crystal	symmetry	measured	functional	result
BaSrSnS4	P21/m	-	HSE06	density 3.879 g/cm³; mean distance to the nearest neighbour 2.569 Å; lattice constant a 7.082 Å; lattice constant b 6.993 Å; lattice constant c 8.561 Å; β of the conventional cell 107.6 °
CdSnO2Br2	P4mm, no. 99	-	r²SCAN+rVV10	density 6.079 g/cm³; mean distance to the nearest neighbour 2.448 Å; lattice constant a 3.738 Å; lattice constant c 8.270 Å; mean distance from the Cd site to its 4 nearest neighbours 2.364 Å
Rb2NaTa3O9	P-3m1, no. 164	-	PBEsol	density 7.605 g/cm³; mean distance to the nearest neighbour 2.164 Å; lattice constant a 5.663 Å; lattice constant c 6.924 Å; mean distance from the Rb site to its 12 nearest neighbours 2.837 Å
BiTe	Fm-3m, no. 225	a = 6.47 Å (halite, 298 K); BiTe (tsumoite, hexagonal, P-3m1): density = 8.16 g/cm³	r²SCAN	density 8.262 g/cm³; mean distance to the nearest neighbour 3.234 Å; lattice constant a 6.468 Å; mean distance from the Bi site to its 6 nearest neighbours 3.234 Å
Ge3Nb3N4O6	Amm2	-	r²SCAN	density 5.752 g/cm³; mean distance to the nearest neighbour 1.940 Å; lattice constant a 9.779 Å; lattice constant b 3.939 Å; lattice constant c 9.721 Å; mean distance from the Ge site to its 6 nearest neighbours 1.987 Å
In2MnSn2S6	C2/m, no. 12	-	PBEsol	density 4.893 g/cm³; mean distance to the nearest neighbour 2.591 Å; lattice constant a 6.865 Å; lattice constant b 11.42 Å; lattice constant c 6.545 Å; β of the conventional cell 109.1 °
Sn3S2SeTe3	R3, no. 146	-	r²SCAN+D3(BJ)	density 5.769 g/cm³; mean distance to the nearest neighbour 2.740 Å; lattice constant a 6.790 Å; mean distance from the Sn site to its 6 nearest neighbours 2.792 Å
Mg2ZnHg9S6Te6	Cm, no. 8	-	r²SCAN	density 6.712 g/cm³; mean distance to the nearest neighbour 2.568 Å; lattice constant a 7.599 Å; lattice constant b 13.15 Å; lattice constant c 14.47 Å; β of the conventional cell 100.1 °
Ta2ZrTiSi4	Pm, no. 6	-	r²SCAN	density 8.164 g/cm³; mean distance to the nearest neighbour 2.512 Å; lattice constant a 5.069 Å; lattice constant b 3.738 Å; lattice constant c 6.584 Å; β of the conventional cell 90.72 °
Ca3HfTiMnO9	P3m1, no. 156	-	r²SCAN	density 5.148 g/cm³; mean distance to the nearest neighbour 2.038 Å; lattice constant a 5.470 Å; lattice constant c 6.790 Å; mean distance from the Ca site to its 12 nearest neighbours 2.751 Å
CsMnVF6	P-31m, no. 162	-	r²SCAN	density 3.522 g/cm³; mean distance to the nearest neighbour 2.117 Å; lattice constant a 5.481 Å; lattice constant c 12.79 Å
AsSb2Se4	R-3m, no. 166	-	r²SCAN+rVV10	density 5.898 g/cm³; mean distance to the nearest neighbour 2.780 Å; lattice constant a 4.110 Å; lattice constant c 36.62 Å; mean distance from the Se site to its first shell of neighbours 2.854 Å